[ωB97M-V//PBE0-D3(BJ) in PySCF] gas-phase reaction PtBr3 → PtBr2 + Br (remark: not checked against measurements; spin-orbit coupling is treated only roughly): bond dissociation enthalpy (BDE) at 298 K = 134.1 kJ/mol
[LDA] wz-AlN with Y on 25% of all cation sites, ordered into alternate cation layers along c, no external stress, supercell composition Al36Y12N48, one polar domain (remark: the same calculation in r2SCAN+rVV10 missed its lab check): d33 piezoelectric coefficient = 10.1 pm/V, d31 piezoelectric coefficient = -4.4 pm/V, d15 piezoelectric coefficient = -8.0 pm/V, piezoelectric strain coefficient d33,f of a laterally clamped film, along c = 6.05 pm/V
[HSE06] Al7InN8 in Cm, beryllium substituting for aluminum, atomically ordered alloy, substitution at the 4b Wyckoff site, 4 neighbouring N atoms, average site–N distance 1.89 Å (remark: not checked against measurements): emission FWHM at 300 K for electron capture in charge state 0 = 0.69 eV
[RPA on r2SCAN's orbitals] interstitial K in amorphous SiOCN containing 11% H, defect charge +1, ensemble average over cells (remark: not checked against measurements; the glass is a bond-switching model; from 1 of 3 cells): migration-barrier difference from r2SCAN for moving 10 Å out of the lowest-energy site = 0.04 eV